Computed values

formula & system & method & remark & valence band maximum below the vacuum level [eV] \\
\hline
lead(II) chloride & two-dimensional crystal & SCAN & - & 7.62 \\
HfTiS2Se2 & sheet, +1.6% biaxial strain in its plane & revTPSS & - & 5.83 \\
PbO & sheet, +6% uniaxial strain in its plane, at right angles to a shortest lattice vector, other dimensions held & DFT (r2SCAN) & - & 4.65 \\
ordered W$_{0.5}$Mo$_{0.5}$O$_{3}$ & two-dimensional crystal & DFT-PBE & doubtful & 8.61 \\
VReS₄ & 2D form, on the lattice of MoReS4 & rSCAN & - & 5.79 \\
ordered W$_{0.5}$Mo$_{0.5}$Te$_{2}$ & two-dimensional crystal, -0.8% in-plane biaxial strain & DFT (r2SCAN) & - & 4.92 \\
ordered HfSSe$_{0.5}$Te$_{0.5}$ & two-dimensional crystal, +2.4% in-plane biaxial strain & DFT (r2SCAN) & doubtful & 5.21 \\
ZrPtS2Se2 & sheet, -0.75% biaxial strain in its plane & DFT (LDA) & doubtful & 5.55 \\
GeBiSbTe₄ & 2D form, +1% uniaxial strain in its plane, at right angles to a shortest lattice vector & DFT (LDA) & doubtful & 5.54 \\
Bi2Te2Se & sheet, +2% biaxial strain in its plane & HSE06@PBE & - & 5.80 \\
ordered ZrSe$_{1.75}$S$_{0.25}$ & two-dimensional crystal & DFT-PBEsol & - & 6.40 \\
Zr$_{2}$PtS$_{3}$Se$_{3}$ & two-dimensional crystal & DFT (r2SCAN) & - & 5.99 \\
ZnGeBr$_{6}$ & two-dimensional crystal & DFT-PBE & - & 6.99 \\
ordered InSe$_{0.75}$S$_{0.25}$ & two-dimensional crystal, +1.6% in-plane biaxial strain & SCAN & doubtful & 6.14 \\
BiSbS$_{3}$ & two-dimensional crystal & DFT (LDA) & - & 6.01 \\
SnBrI & two-dimensional crystal & HSE06@PBE & doubtful & 6.63 \\
tungsten telluride & two-dimensional crystal & revPBE & - & 4.59 \\
ordered W$_{0.75}$Mo$_{0.25}$S$_{2}$ & two-dimensional crystal & HSE06@PBE & - & 5.92 \\
platinum diselenide & two-dimensional crystal & DFT-PBEsol & - & 5.73 \\
boron nitride & two-dimensional crystal & PW91 & - & 5.87 \\
ordered SnSe$_{0.5}$Te$_{0.5}$ & two-dimensional crystal, +2% in-plane biaxial strain & HSE06@PBE & - & 4.63 \\
zinc(II) oxide & two-dimensional crystal, +0.75% in-plane biaxial strain & PBE+D3 & - & 4.25 \\
SnSSe & sheet, +1.2% biaxial strain in its plane & HSE06@PBE & doubtful & 6.59 \\
WSeTe & two-dimensional crystal & DFT (r2SCAN) & - & 4.99 \\